Computed values

Ba2Cd3Al (space group Pmc21)
functional: a learned potential, harmonic, on a structure that the potential relaxed and DFT didn't
MLIP-predicted lowest ω_opt(Γ) (< 0 if imaginary): 46 cm-1
MLIP highest zone-center phonon frequency without the non-analytical correction: 208 cm-1
lowest cell-doubling zone-boundary phonon frequency (MLIP, imaginary modes shown as negative): 28 cm-1
frequency of the most unstable phonon mode with a machine-learned interatomic potential (negative, or 0 if all modes are stable): 0 cm-1
phonon ω_max (MLIP): 208 cm-1
first moment of the normalised phonon DOS from a machine-learned potential: 93 cm-1

MgAuF5 (space group P-1)
functional: HSE06
calculated VBM–CBM gap: 4.45 eV

disodium hexabromoplatinate (Na₂PtBr₆) (space group Fm-3m, No. 225)
functional: HSE06
calculated VBM–CBM gap: 1.88 eV

MgZn₃S₄ (space group P3m1, No. 156)
functional: r²SCANh
magnetization M: 0.00 Bohr magnetons per atom

NaCuF₄ (space group Cmc2₁, No. 36)
functional: r²SCAN+rVV10
calculated VBM–CBM gap: 1.59 eV

Cs₂Au₂ICl₅ (space group Cmmm, No. 65)
functional: r²SCAN+rVV10
D_calc: 5.09 g/cm³
energy above the convex hull of competing phases: 11 meV/atom
E_coh: 2.94 eV/atom
DOS(E_F): 0.09 per eV per atom

Ca2TiSnO6 (space group R3)
functional: r²SCANh
heat of formation: -2.93 eV/atom

tetragonal indium(II) telluride (space group I4/mcm, No. 140)
functional: HSE06
magnetization M: 0.00 Bohr magnetons per atom

ZnSi₄P₄Br₂ (space group R-3m, No. 166), temperature: 300
functional: Boltzmann equation in r²SCAN+rVV10
κ_l,avg (300 K, phonon BTE, r2SCAN): 20.52 W/m-K

Ba₂ZrSnO₆ (space group P4/mmm, No. 123)
functional: the Wannier-Mott model (on r²SCAN's masses and permittivity)
remark: by the Wannier-Mott model
calculated exciton binding energy included in the optical gap: 0.16 eV

Eu₂AlVO₆ (space group Fm-3m, No. 225)
functional: r2SCAN
magnetization M: 1.40 Bohr magnetons per atom

Sr₂Co₃O₈ (space group P-1, No. 2), element: Li
functional: derived from the filling of voids (a learned potential's choice of filling)
theoretical specific capacity for lithium insertion: 55 mAh/g

Cs₂NpBr₆ (space group Fm-3m, No. 225)
functional: r²SCAN+rVV10
heat of formation: -1.94 eV/atom
experiment: formation enthalpy -1682.3 kJ/mol (298.15 K)

CoHF₃·H₂O (space group P1, No. 1)
functional: r2SCAN
cell volume per atom: 8.6 Å^3/atom

double perovskite La₂CuIrO₆ (space group P2₁/c, No. 14)
functional: r2SCAN
heat of formation: -2.30 eV/atom

Ca3AsN (space group Pnma)
functional: r²SCAN+rVV10
D_calc: 3.29 g/cm³
energy above the convex hull of competing phases: -139 meV/atom
E_coh: 4.23 eV/atom